Computed values

compound	symmetry	case	method	result
U4B3C5	Pmm2	-	HSE06	calculated bandgap energy 0.00 eV
VRhAs	Pnma	(100) surface, 9.1 Å thin film	PET-OMat-S (machine-learned potential)	γ_surf 1.50 J m⁻²